DFT results

ZnHfN2 (space group P3m1), +4.5% uniaxial strain along [0001] / evGW0@r²SCAN / theoretical min. direct gap 3.166 eV